Relaxed structures from a DFT study of Pt on Zn's site in ZnO (P63mc)

They can include metastable forms and reference structures, such as a clean host or a free molecule. Learned potentials proposed many of the starting structures, and made any amorphous part.

A periodic cell (O150PtZn149, charge +2, net moment 2 μB), relaxed in r2SCAN:
300
Lattice="16.1778 0 0 -8.0889 14.0103 0 0 0 15.6339" pbc="T T T"
Zn 9.706 7.342 0.014
Zn -3.218 7.461 0.012
Zn 6.451 7.462 0.012
Zn -4.744 10.339 0.016
Zn 7.975 10.34 0.015
Zn -6.472 13.099 0.012
O 9.704 9.339 0.271
O -0.005 1.867 1.971
O 3.238 1.867 1.971
O 6.476 1.865 1.966
O 9.705 1.867 1.968
O 12.935 1.865 1.966
O -1.622 4.669 1.971
O 1.617 4.671 1.971
O 4.856 4.669 1.971
O 8.084 4.654 1.974
O 11.327 4.653 1.974
O -3.24 7.475 1.993
O -0.001 7.476 1.971
O 3.235 7.477 1.971
O 6.474 7.475 1.993
O -1.603 10.279 1.974
O 1.617 10.281 1.966
O 4.836 10.28 1.974
O -6.472 13.073 1.993
O -3.225 13.088 1.974
O 0 13.077 1.968
O 3.233 13.077 1.968
O 6.457 13.089 1.974
O 9.708 7.315 2.077
O -4.72 10.353 2.077
O 7.953 10.355 2.077
Pt 9.703 9.338 2.322
Zn 8.092 0.932 2.601
Zn 11.319 0.932 2.601
Zn 1.617 0.965 2.609
Zn 4.862 0.955 2.608
Zn 14.549 0.955 2.608
Zn 0.002 3.738 2.6
Zn 3.232 3.738 2.6
Zn 6.457 3.718 2.608
Zn 9.705 3.719 2.61
Zn 12.954 3.717 2.608
Zn -1.593 6.524 2.609
Zn 1.617 6.536 2.6
Zn 4.827 6.524 2.608
Zn 0.021 9.339 2.608
Zn 3.212 9.339 2.608
Zn 1.616 12.148 2.601
Zn -1.604 12.151 2.61
Zn 4.837 12.151 2.61
Zn 7.995 6.458 2.677
Zn 11.418 6.457 2.678
Zn -3.122 9.301 2.677
Zn 6.355 9.301 2.677
Zn -4.832 12.263 2.677
Zn 8.065 12.265 2.678
O 9.704 9.339 4.372
O 1.617 0.937 4.581
O 4.851 0.933 4.581
O 8.086 0.935 4.577
O 11.324 0.935 4.577
O 14.56 0.933 4.581
O -0.001 3.736 4.575
O 3.235 3.736 4.575
O 6.47 3.738 4.581
O 9.705 3.739 4.583
O 12.941 3.738 4.581
O -1.617 6.537 4.581
O 1.617 6.539 4.575
O 4.85 6.537 4.58
O 8.076 6.537 4.625
O 11.335 6.537 4.625
O -3.231 9.331 4.624
O -0.003 9.34 4.581
O 3.236 9.34 4.581
O 6.463 9.331 4.624
O -1.622 12.141 4.582
O 1.616 12.141 4.577
O 4.855 12.141 4.583
O -4.86 12.153 4.625
O 8.092 12.153 4.625
Zn -0.003 1.875 5.214
Zn 3.236 1.875 5.214
Zn 6.472 1.867 5.213
Zn 9.705 1.863 5.209
Zn 12.939 1.867 5.214
Zn 8.087 4.647 5.235
Zn 11.324 4.647 5.236
Zn -1.615 4.666 5.214
Zn 1.617 4.671 5.207
Zn 4.848 4.666 5.214
Zn 0.005 7.471 5.214
Zn 3.228 7.471 5.213
Zn 9.705 7.468 5.192
Zn -4.852 10.276 5.191
Zn -1.599 10.285 5.235
Zn 1.616 10.277 5.213
Zn 4.832 10.285 5.235
Zn 8.084 10.277 5.192
Zn -3.218 13.089 5.235
Zn 0.003 13.079 5.209
Zn 3.23 13.079 5.209
Zn 6.45 13.089 5.236
Zn -3.212 7.458 5.254
Zn 6.446 7.459 5.253
Zn -6.472 13.105 5.254
O -0.001 1.868 7.187
O 3.234 1.868 7.187
O 6.47 1.868 7.187
O 9.705 1.868 7.184
O 12.941 1.868 7.187
O -1.62 4.671 7.187
O 1.617 4.671 7.182
O 4.853 4.671 7.187
O 8.091 4.669 7.203
O 11.32 4.669 7.203
O -3.234 7.471 7.216
O -0.002 7.473 7.187
O 3.235 7.473 7.187
O 6.467 7.471 7.216
O 9.705 7.499 7.168
O -4.878 10.261 7.168
O -1.62 10.278 7.203
O 1.616 10.274 7.187
O 4.852 10.278 7.203
O 8.111 10.261 7.168
O -6.472 13.08 7.216
O -3.234 13.074 7.203
O -0.001 13.077 7.184
O 3.234 13.077 7.184
O 6.467 13.075 7.203
Zn 1.617 0.948 7.827
Zn 4.852 0.94 7.82
Zn 8.088 0.934 7.814
Zn 11.322 0.934 7.814
Zn 14.559 0.94 7.82
Zn 0.001 3.738 7.814
Zn 3.232 3.738 7.814
Zn 6.465 3.734 7.82
Zn 9.705 3.725 7.828
Zn 12.946 3.733 7.82
Zn -1.607 6.532 7.827
Zn 1.617 6.536 7.814
Zn 4.84 6.532 7.827
Zn 8.091 6.536 7.809
Zn 11.32 6.536 7.81
Zn -3.237 9.345 7.809
Zn 0.003 9.338 7.82
Zn 3.229 9.338 7.82
Zn 6.469 9.345 7.809
Zn -4.851 12.14 7.809
Zn -1.61 12.148 7.828
Zn 1.616 12.143 7.814
Zn 4.842 12.148 7.828
Zn 8.084 12.141 7.809
Zn 9.705 9.34 7.872
O 1.617 0.939 9.802
O 4.851 0.938 9.796
O 8.088 0.934 9.79
O 11.323 0.934 9.79
O 14.56 0.938 9.796
O 0 3.737 9.79
O 3.233 3.737 9.79
O 6.466 3.736 9.796
O 9.705 3.736 9.803
O 12.945 3.736 9.796
O -1.615 6.536 9.802
O 1.616 6.537 9.79
O 4.848 6.536 9.801
O 8.083 6.534 9.793
O 11.328 6.534 9.793
O -3.231 9.339 9.793
O 0.001 9.337 9.796
O 3.231 9.337 9.796
O 6.463 9.339 9.793
O -4.853 12.149 9.793
O -1.619 12.143 9.803
O 1.616 12.143 9.79
O 4.852 12.143 9.803
O 8.086 12.149 9.793
O 9.705 9.34 9.879
Zn -0.002 1.875 10.421
Zn 3.235 1.875 10.421
Zn 6.473 1.867 10.417
Zn 9.705 1.862 10.42
Zn 12.938 1.867 10.417
Zn -1.614 4.666 10.421
Zn 1.617 4.67 10.417
Zn 4.847 4.666 10.421
Zn 8.082 4.657 10.419
Zn 11.329 4.657 10.419
Zn 9.705 7.417 10.399
Zn -3.227 7.467 10.415
Zn 0.005 7.47 10.421
Zn 3.228 7.47 10.421
Zn 6.46 7.467 10.415
Zn -4.806 10.302 10.399
Zn -1.605 10.276 10.419
Zn 1.616 10.278 10.417
Zn 4.837 10.276 10.419
Zn 8.039 10.302 10.399
Zn -6.472 13.088 10.415
Zn -3.228 13.088 10.419
Zn 0.003 13.079 10.42
Zn 3.229 13.079 10.42
Zn 6.461 13.088 10.419
O -0.001 1.868 12.4
O 3.234 1.868 12.4
O 6.473 1.866 12.396
O 9.705 1.867 12.398
O 12.938 1.867 12.396
O -1.619 4.67 12.4
O 1.616 4.67 12.395
O 4.852 4.67 12.4
O 8.088 4.668 12.401
O 11.323 4.668 12.401
O -3.238 7.473 12.4
O -0.001 7.473 12.4
O 3.234 7.473 12.4
O 6.471 7.473 12.4
O 9.705 7.453 12.428
O -4.838 10.284 12.428
O -1.618 10.276 12.401
O 1.616 10.278 12.396
O 4.85 10.276 12.401
O 8.07 10.284 12.428
O -6.472 13.075 12.4
O -3.235 13.077 12.401
O -0.001 13.077 12.398
O 3.233 13.077 12.398
O 6.468 13.077 12.401
Zn 9.705 9.34 12.6
Zn 1.617 0.945 13.022
Zn 4.855 0.942 13.018
Zn 8.089 0.933 13.021
Zn 11.321 0.933 13.021
Zn 14.556 0.942 13.018
Zn 0.002 3.738 13.021
Zn 3.231 3.738 13.021
Zn 6.464 3.729 13.018
Zn 9.705 3.728 13.021
Zn 12.947 3.729 13.018
Zn -1.61 6.533 13.022
Zn 1.617 6.535 13.021
Zn 4.843 6.533 13.022
Zn 8.06 6.517 13.028
Zn 11.351 6.517 13.028
Zn -3.204 9.327 13.029
Zn 0.007 9.339 13.018
Zn 3.226 9.339 13.018
Zn 6.437 9.327 13.028
Zn -1.612 12.147 13.021
Zn 1.616 12.144 13.021
Zn 4.845 12.147 13.021
Zn -4.85 12.177 13.029
Zn 8.083 12.178 13.028
O 1.617 0.933 15.004
O 4.849 0.939 14.998
O 8.087 0.934 15
O 11.324 0.935 15
O 14.562 0.939 14.998
O 0.001 3.738 15
O 3.233 3.738 15
O 6.464 3.736 14.998
O 9.705 3.742 15.004
O 12.947 3.736 14.998
O -1.62 6.539 15.005
O 1.617 6.536 15
O 4.853 6.539 15.005
O 8.079 6.539 15.015
O 11.332 6.539 15.015
O -3.235 9.332 15.015
O 0.001 9.336 14.998
O 3.231 9.336 14.998
O 6.467 9.333 15.015
O -4.861 12.149 15.015
O -1.624 12.14 15.004
O 1.616 12.142 15
O 4.857 12.14 15.004
O 8.093 12.15 15.015
Zn -0.002 1.876 15.625
Zn 3.235 1.876 15.625
Zn 6.472 1.867 15.622
Zn 9.705 1.863 15.624
Zn 12.939 1.867 15.622
Zn 8.077 4.644 15.628
Zn 11.334 4.644 15.627
Zn -1.613 4.666 15.625
Zn 1.617 4.671 15.627
Zn 4.846 4.667 15.625
Zn 0.005 7.469 15.625
Zn 3.228 7.469 15.625
Zn -1.592 10.279 15.628
Zn 1.616 10.277 15.622
Zn 4.824 10.279 15.628
Zn -3.22 13.098 15.628
Zn 0.003 13.079 15.624
Zn 3.23 13.079 15.624
Zn 6.452 13.099 15.627

A periodic cell (O150PtZn149, charge +1, net moment 1 μB), relaxed in r2SCAN:
300
Lattice="16.1778 0 0 -8.0889 14.0103 0 0 0 15.6339" pbc="T T T"
Zn 0.004 1.843 0.009
Zn 3.244 1.827 0.035
Zn 6.488 1.866 0.011
Zn 9.724 1.879 0.001
Zn 12.958 1.879 -0.001
Zn -1.607 4.677 0.005
Zn 4.894 4.661 0.041
Zn 8.112 4.675 0.006
Zn 11.341 4.679 -0.001
Zn -3.256 7.489 0.009
Zn 6.453 7.47 0.003
Zn 9.693 7.474 0
Zn -1.65 10.303 0.035
Zn 1.63 10.315 0.041
Zn 4.842 10.261 0.003
Zn -3.241 13.074 0.012
Zn 0.007 13.093 0.011
Zn 3.251 13.095 0.006
Zn 6.466 13.064 0
O 3.19 7.446 1.907
O 0.002 1.859 1.984
O 3.234 1.853 2.005
O 6.477 1.868 1.986
O 9.715 1.874 1.977
O 12.95 1.874 1.976
O -1.612 4.674 1.981
O 1.619 4.68 1.953
O 4.863 4.664 2.009
O 8.096 4.672 1.981
O 11.333 4.675 1.976
O -3.243 7.479 1.984
O 0.009 7.469 1.953
O 6.457 7.47 1.979
O 9.697 7.471 1.978
O -4.864 10.274 1.976
O -1.632 10.281 2.005
O 1.617 10.286 2.009
O 4.844 10.264 1.979
O 8.078 10.269 1.974
O -6.477 13.068 1.976
O -3.239 13.075 1.986
O 0.003 13.082 1.986
O 3.24 13.083 1.981
O 6.465 13.069 1.978
Zn 1.613 0.917 2.615
Zn 4.865 0.93 2.615
Zn 8.101 0.941 2.609
Zn 11.333 0.941 2.606
Zn 14.557 0.925 2.605
Zn 0.002 3.729 2.586
Zn 3.235 3.729 2.588
Zn 6.488 3.733 2.618
Zn 9.717 3.74 2.606
Zn 12.946 3.739 2.606
Zn -1.623 6.544 2.586
Zn 1.603 6.53 2.629
Zn 4.826 6.547 2.572
Zn 8.079 6.539 2.605
Zn 11.315 6.54 2.605
Zn -3.253 9.345 2.615
Zn -0.007 9.344 2.588
Zn 3.23 9.313 2.572
Zn 6.465 9.337 2.607
Zn 9.697 9.34 2.603
Zn -4.859 12.14 2.607
Zn 4.849 12.133 2.605
Zn 8.083 12.135 2.603
Zn -1.616 12.155 2.615
Zn 1.623 12.159 2.617
O 1.614 0.926 4.59
O 4.862 0.932 4.59
O 8.097 0.939 4.585
O 11.329 0.938 4.583
O 14.555 0.927 4.583
O -0.007 3.726 4.574
O 3.24 3.727 4.577
O 6.479 3.735 4.593
O 9.712 3.739 4.583
O 12.944 3.738 4.584
O -1.631 6.538 4.574
O 1.606 6.532 4.639
O 4.845 6.538 4.561
O 8.081 6.537 4.583
O 11.315 6.538 4.583
O -3.244 9.342 4.59
O -0.006 9.349 4.577
O 3.23 9.334 4.561
O 6.461 9.335 4.586
O 9.698 9.34 4.582
O -4.857 12.14 4.584
O 4.848 12.136 4.583
O 8.084 12.136 4.582
O -1.616 12.152 4.59
O 1.62 12.15 4.592
Zn -0.007 1.852 5.207
Zn 3.239 1.851 5.2
Zn 6.479 1.866 5.214
Zn 9.713 1.872 5.211
Zn 12.944 1.87 5.211
Zn 1.616 4.617 5.176
Zn -1.621 4.669 5.203
Zn 4.861 4.669 5.192
Zn 8.097 4.671 5.212
Zn 11.326 4.672 5.211
Zn -3.253 7.475 5.207
Zn -0.048 7.498 5.176
Zn 3.263 7.489 5.18
Zn 6.466 7.467 5.206
Zn 9.697 7.473 5.207
Zn -4.866 10.274 5.213
Zn -1.631 10.286 5.2
Zn 1.62 10.282 5.192
Zn 4.846 10.273 5.206
Zn 8.08 10.27 5.21
Zn -6.478 13.066 5.213
Zn -3.242 13.073 5.21
Zn 0.002 13.085 5.214
Zn 3.24 13.084 5.212
Zn 6.467 13.068 5.207
O 0.001 1.858 7.188
O 3.235 1.854 7.179
O 6.476 1.869 7.19
O 9.715 1.873 7.188
O 12.951 1.875 7.19
O 1.619 4.643 7.204
O -1.606 4.678 7.187
O 4.856 4.673 7.176
O 8.095 4.673 7.19
O 11.334 4.675 7.19
O -3.244 7.478 7.188
O -0.023 7.487 7.204
O 3.231 7.47 7.201
O 6.451 7.465 7.188
O 9.695 7.473 7.186
O -4.865 10.272 7.19
O -1.63 10.282 7.179
O 1.621 10.276 7.176
O 4.837 10.262 7.188
O 8.074 10.266 7.189
O -6.479 13.068 7.19
O -3.243 13.073 7.186
O 0.003 13.081 7.19
O 3.24 13.081 7.19
O 6.466 13.066 7.186
Zn 1.597 6.527 7.423
Zn 1.62 0.922 7.815
Zn 4.862 0.928 7.808
Zn 8.098 0.94 7.816
Zn 11.331 0.94 7.814
Zn 14.556 0.92 7.811
Zn -0.022 3.709 7.823
Zn 3.269 3.708 7.801
Zn 6.481 3.735 7.81
Zn 9.714 3.74 7.814
Zn 12.946 3.739 7.818
Zn -1.653 6.534 7.823
Zn 4.858 6.523 7.832
Zn 8.08 6.54 7.813
Zn 11.31 6.543 7.811
Zn -3.246 9.349 7.815
Zn 6.461 9.335 7.816
Zn 9.696 9.34 7.816
Zn -0.009 9.384 7.801
Zn 3.224 9.353 7.832
Zn -4.858 12.14 7.815
Zn 4.85 12.135 7.813
Zn 8.083 12.134 7.816
Zn -1.619 12.154 7.808
Zn 1.621 12.152 7.81
O 1.626 0.928 9.795
O 4.877 0.93 9.783
O 8.108 0.945 9.793
O 11.341 0.945 9.791
O 14.555 0.916 9.789
O -0.003 3.708 9.801
O 3.277 3.702 9.774
O 6.485 3.739 9.789
O 9.724 3.745 9.791
O 12.968 3.751 9.798
O 4.795 6.525 9.809
O 8.063 6.54 9.791
O 11.306 6.544 9.789
O -1.643 6.551 9.801
O 3.195 9.297 9.809
O 6.444 9.325 9.795
O 9.693 9.339 9.793
O -3.237 9.351 9.795
O -0.01 9.394 9.774
O -4.855 12.142 9.793
O 4.842 12.119 9.791
O 8.081 12.132 9.793
O -1.61 12.166 9.783
O 1.626 12.153 9.789
Zn -0.008 1.824 10.427
Zn 3.26 1.826 10.429
Zn 6.487 1.869 10.419
Zn 9.723 1.878 10.42
Zn 12.955 1.878 10.419
Zn -1.599 4.681 10.436
Zn 4.874 4.652 10.439
Zn 8.104 4.671 10.417
Zn 11.339 4.677 10.419
Zn -3.278 7.488 10.427
Zn 6.444 7.46 10.426
Zn 9.683 7.472 10.419
Zn -4.869 10.275 10.421
Zn -1.642 10.317 10.429
Zn 1.612 10.302 10.439
Zn 4.828 10.258 10.426
Zn 8.068 10.263 10.419
Zn -6.478 13.063 10.421
Zn -3.238 13.076 10.415
Zn 0.008 13.09 10.419
Zn 3.244 13.09 10.417
Zn 6.459 13.057 10.419
Zn 1.651 4.477 10.455
Zn 3.228 7.468 10.499
Zn -0.151 7.598 10.455
O 1.472 6.454 10.636
O 3.281 1.798 12.4
O 0.015 1.856 12.402
O 6.497 1.867 12.399
O 9.737 1.886 12.398
O 12.979 1.899 12.397
O -1.546 4.712 12.415
O 4.926 4.653 12.41
O 8.134 4.679 12.394
O 11.369 4.687 12.397
O -3.239 7.492 12.402
O 6.462 7.461 12.402
O 9.704 7.475 12.396
O -4.866 10.274 12.397
O -1.656 10.35 12.4
O 1.639 10.346 12.41
O 4.839 10.273 12.402
O 8.072 10.265 12.396
O -6.478 13.066 12.397
O -3.244 13.072 12.39
O 0.011 13.1 12.399
O 3.265 13.112 12.394
O 6.472 13.073 12.396
O 1.823 4.41 12.478
O 3.293 7.506 12.481
O -0.123 7.78 12.479
Pt 1.358 6.389 12.702
Zn 1.636 0.919 13.031
Zn 4.905 0.904 13.043
Zn 14.57 0.924 13.031
Zn 8.125 0.955 13.03
Zn 11.36 0.967 13.027
Zn 6.549 3.726 13.039
Zn 9.753 3.752 13.027
Zn 12.989 3.763 13.026
Zn 8.091 6.543 13.029
Zn 11.321 6.552 13.031
Zn 6.457 9.333 13.025
Zn 9.695 9.342 13.025
Zn -3.239 9.365 13.031
Zn -4.858 12.14 13.025
Zn 4.858 12.143 13.029
Zn 8.085 12.132 13.025
Zn -1.618 12.203 13.043
Zn 1.648 12.216 13.039
Zn 3.447 3.604 13.131
Zn 0.033 3.704 13.059
Zn 4.873 6.503 13.062
Zn -1.629 6.584 13.059
Zn 3.214 9.376 13.062
Zn -0.009 9.59 13.131
O 1.51 6.476 14.792
O 1.626 0.925 15.009
O 4.872 0.931 15.017
O 8.107 0.945 15.007
O 11.341 0.947 15.003
O 14.563 0.923 15.007
O 0 3.716 15.023
O 6.496 3.734 15.013
O 9.726 3.745 15.003
O 12.959 3.746 15.001
O -1.636 6.549 15.023
O 4.828 6.519 15.032
O 8.074 6.541 15.007
O 11.316 6.547 15.007
O 3.206 9.328 15.032
O 6.455 9.332 15.002
O 9.696 9.34 15.003
O -3.239 9.353 15.009
O -4.852 12.143 15.004
O 4.848 12.129 15.007
O 8.083 12.134 15.003
O -1.612 12.161 15.017
O 1.628 12.165 15.013
O 3.278 3.709 15.08
O -0.003 9.391 15.08
Zn 3.156 7.427 15.532
Zn 1.631 4.647 15.597
Zn -0.014 7.495 15.598
Zn -4.869 10.276 15.632
Zn 8.074 10.266 15.63
Zn -6.478 13.063 15.632

A periodic cell (O150PtZn149), relaxed in r2SCAN:
300
Lattice="16.1778 0 0 -8.0889 14.0103 0 0 0 15.6339" pbc="T T T"
Zn 0.003 1.849 0
Zn 3.243 1.831 0.031
Zn 6.486 1.866 0.015
Zn 9.72 1.877 0.008
Zn 12.955 1.874 0.005
Zn 4.893 4.664 0.035
Zn 8.109 4.676 0.01
Zn 11.335 4.679 0.005
Zn -3.251 7.486 0
Zn 9.699 7.478 0.002
Zn -1.647 10.3 0.031
Zn 1.632 10.313 0.035
Zn -3.242 13.074 0.015
Zn 0.005 13.092 0.015
Zn 3.25 13.093 0.01
Zn 6.471 13.068 0.002
O 1.616 4.673 1.946
O 3.185 7.444 1.863
O 0.001 7.47 1.946
O 0 1.857 1.982
O 3.234 1.851 2.004
O 6.476 1.867 1.991
O 9.712 1.872 1.985
O 12.947 1.87 1.984
O -1.617 4.671 1.978
O 4.862 4.662 2.007
O 8.095 4.671 1.987
O 11.328 4.674 1.984
O -3.246 7.479 1.981
O 6.458 7.471 1.971
O 9.697 7.474 1.981
O -4.865 10.275 1.976
O -1.634 10.283 2.004
O 1.614 10.287 2.007
O 4.845 10.265 1.971
O 8.08 10.27 1.97
O -6.477 13.067 1.976
O -3.24 13.074 1.991
O 0 13.083 1.991
O 3.238 13.083 1.987
O 6.467 13.069 1.981
Zn 4.815 6.554 2.544
Zn 3.229 9.3 2.544
Zn 1.611 0.918 2.611
Zn 4.862 0.931 2.617
Zn 8.098 0.94 2.615
Zn 11.33 0.939 2.611
Zn 14.558 0.925 2.605
Zn 0 3.73 2.578
Zn 3.23 3.731 2.58
Zn 6.484 3.734 2.617
Zn 9.713 3.74 2.611
Zn 12.944 3.738 2.604
Zn -1.624 6.543 2.578
Zn 1.605 6.532 2.597
Zn 8.075 6.542 2.601
Zn 11.315 6.542 2.605
Zn -3.253 9.344 2.611
Zn -0.008 9.34 2.58
Zn 6.465 9.338 2.597
Zn 9.696 9.342 2.603
Zn -4.86 12.139 2.609
Zn 4.849 12.13 2.601
Zn 8.084 12.134 2.603
Zn -1.617 12.153 2.617
Zn 1.622 12.156 2.617
O 4.841 6.54 4.539
O 3.23 9.33 4.539
O 1.613 0.925 4.588
O 4.86 0.931 4.592
O 8.094 0.938 4.591
O 11.326 0.937 4.587
O 14.555 0.926 4.583
O -0.008 3.725 4.568
O 3.236 3.727 4.571
O 6.477 3.734 4.592
O 9.709 3.738 4.587
O 12.941 3.736 4.583
O -1.632 6.538 4.568
O 1.604 6.531 4.61
O 8.08 6.538 4.58
O 11.314 6.539 4.583
O -3.246 9.342 4.588
O -0.009 9.346 4.571
O 6.462 9.336 4.576
O 9.698 9.341 4.582
O -4.859 12.14 4.587
O 1.618 12.15 4.592
O 4.848 12.136 4.58
O 8.085 12.136 4.582
O -1.618 12.151 4.592
Zn -0.007 1.854 5.205
Zn 3.236 1.854 5.199
Zn 6.476 1.868 5.218
Zn 9.711 1.871 5.216
Zn 12.944 1.868 5.21
Zn 1.614 4.626 5.169
Zn -1.621 4.669 5.197
Zn 4.856 4.675 5.18
Zn 8.093 4.673 5.213
Zn 11.325 4.673 5.21
Zn -3.252 7.475 5.205
Zn -0.041 7.492 5.169
Zn 3.255 7.484 5.167
Zn 6.459 7.467 5.195
Zn 9.695 7.474 5.208
Zn -4.866 10.273 5.217
Zn -1.63 10.283 5.199
Zn 1.623 10.276 5.18
Zn 4.842 10.268 5.195
Zn 8.077 10.268 5.212
Zn -6.479 13.067 5.217
Zn -3.242 13.073 5.215
Zn 0.001 13.082 5.218
Zn 3.24 13.08 5.213
Zn 6.466 13.067 5.208
O 0 1.858 7.183
O 3.233 1.854 7.177
O 6.474 1.869 7.193
O 9.713 1.872 7.192
O 12.95 1.872 7.187
O 1.617 4.647 7.194
O -1.609 4.676 7.178
O 4.855 4.674 7.161
O 8.092 4.674 7.188
O 11.33 4.676 7.187
O -3.245 7.479 7.183
O -0.021 7.485 7.194
O 3.226 7.468 7.181
O 6.45 7.466 7.174
O 9.694 7.474 7.185
O -4.864 10.272 7.194
O -1.632 10.281 7.177
O 1.621 10.275 7.161
O 4.836 10.26 7.174
O 8.073 10.266 7.189
O -6.479 13.07 7.194
O -3.243 13.073 7.191
O 0.002 13.08 7.193
O 3.24 13.079 7.188
O 6.466 13.066 7.185
Zn 1.598 6.528 7.459
Zn 1.618 0.925 7.822
Zn 4.858 0.93 7.813
Zn 8.095 0.939 7.821
Zn 11.331 0.937 7.816
Zn 14.557 0.921 7.814
Zn -0.022 3.711 7.82
Zn 3.268 3.712 7.797
Zn 6.474 3.74 7.811
Zn 9.711 3.742 7.816
Zn 12.944 3.738 7.813
Zn -1.651 6.533 7.82
Zn 4.853 6.526 7.829
Zn 8.075 6.543 7.813
Zn 11.311 6.544 7.814
Zn -3.244 9.346 7.822
Zn 3.225 9.348 7.829
Zn 6.456 9.332 7.817
Zn 9.694 9.34 7.821
Zn -0.005 9.382 7.797
Zn -4.86 12.14 7.822
Zn 1.622 12.144 7.811
Zn 4.85 12.129 7.813
Zn 8.082 12.133 7.821
Zn -1.62 12.15 7.813
O 1.625 0.932 9.8
O 4.875 0.93 9.787
O 8.105 0.944 9.796
O 11.337 0.943 9.791
O 14.557 0.918 9.789
O -0.006 3.707 9.789
O 3.281 3.7 9.764
O 6.483 3.739 9.787
O 9.72 3.744 9.791
O 12.957 3.746 9.786
O -1.647 6.549 9.789
O 4.796 6.524 9.79
O 8.064 6.543 9.787
O 11.308 6.544 9.789
O -3.235 9.349 9.8
O 3.194 9.299 9.79
O 6.444 9.325 9.791
O 9.695 9.341 9.796
O -0.009 9.399 9.764
O -4.856 12.142 9.798
O 4.844 12.12 9.787
O 8.083 12.133 9.796
O -1.612 12.165 9.787
O 1.626 12.153 9.787
Zn -0.01 1.834 10.438
Zn 3.259 1.836 10.438
Zn 6.484 1.873 10.422
Zn 9.722 1.878 10.421
Zn 12.953 1.878 10.421
Zn -1.603 4.679 10.433
Zn 4.868 4.664 10.44
Zn 8.1 4.677 10.418
Zn 11.338 4.676 10.421
Zn -3.271 7.482 10.438
Zn 6.43 7.457 10.436
Zn 9.683 7.471 10.423
Zn 4.818 10.247 10.436
Zn -4.866 10.273 10.429
Zn -1.635 10.312 10.438
Zn 1.619 10.292 10.44
Zn 8.063 10.26 10.424
Zn -6.479 13.068 10.429
Zn -3.237 13.076 10.421
Zn 0.01 13.087 10.422
Zn 3.246 13.084 10.418
Zn 6.457 13.058 10.423
Zn 1.651 4.481 10.458
Zn -0.148 7.597 10.458
O 1.455 6.445 10.6
Zn 3.215 7.461 10.551
O 3.292 1.807 12.406
O 0.016 1.885 12.408
O 6.499 1.866 12.401
O 9.731 1.883 12.399
O 12.965 1.883 12.397
O -1.623 4.668 12.398
O 4.956 4.659 12.408
O 8.143 4.675 12.394
O 11.348 4.683 12.397
O -3.213 7.479 12.408
O 6.549 7.469 12.399
O 9.741 7.478 12.397
O 3.519 7.636 12.427
O -4.848 10.275 12.404
O 4.889 10.344 12.399
O 8.092 10.277 12.399
O -1.643 10.356 12.406
O 1.659 10.371 12.408
O -6.469 13.082 12.404
O -3.24 13.075 12.395
O 0.012 13.103 12.401
O 3.266 13.122 12.394
O 6.493 13.104 12.397
O 1.844 4.382 12.456
O -0.137 7.814 12.456
Pt 1.228 6.314 12.686
Zn 1.634 0.948 13.027
Zn 4.905 0.908 13.046
Zn 8.121 0.954 13.035
Zn 11.352 0.966 13.034
Zn 14.581 0.954 13.033
Zn 6.559 3.728 13.042
Zn 9.747 3.745 13.034
Zn 12.955 3.744 13.035
Zn 0.03 3.777 13.039
Zn -1.569 6.545 13.039
Zn 4.914 6.524 13.045
Zn 8.135 6.539 13.035
Zn 11.351 6.548 13.033
Zn -3.216 9.349 13.027
Zn 6.457 9.333 13.007
Zn 9.706 9.344 13.023
Zn 3.253 9.402 13.045
Zn -4.854 12.143 13.026
Zn 8.091 12.142 13.023
Zn -1.615 12.202 13.046
Zn 1.653 12.224 13.042
Zn 4.876 12.183 13.035
Zn 3.462 3.632 13.129
Zn 0.022 9.59 13.129
O 1.479 6.459 14.787
O 1.626 0.926 15.01
O 4.872 0.929 15.023
O 8.104 0.944 15.012
O 11.335 0.946 15.011
O 14.56 0.925 15.011
O -0.012 3.71 15.018
O 6.499 3.73 15.019
O 9.721 3.741 15.011
O 12.944 3.738 15.013
O -1.647 6.542 15.018
O 4.839 6.514 15.031
O 8.085 6.538 15.015
O 11.315 6.544 15.011
O 3.207 9.341 15.031
O 6.46 9.335 14.995
O 9.7 9.341 15.004
O -3.239 9.353 15.01
O -4.851 12.144 15.007
O 4.85 12.14 15.015
O 8.086 12.137 15.004
O -1.613 12.162 15.023
O 1.625 12.171 15.019
O 3.279 3.708 15.083
O -0.004 9.393 15.083
Zn 3.14 7.418 15.452
Zn 1.621 4.647 15.58
Zn -1.611 4.675 15.627
Zn -0.019 7.488 15.58
Zn 6.454 7.472 15.623
Zn -4.865 10.276 15.63
Zn 4.844 10.261 15.623
Zn 8.075 10.267 15.622
Zn -6.476 13.067 15.63
